Computed values

Calculations on Ti2CoNiSi2 (R3m) (+2% biaxial strain in the (0001) plane) with PET-OMAD-S (machine-learned potential) yield a strain energy per atom of 7.966 meV/atom and an average in-plane stress (tensile positive) of 3.869 GPa.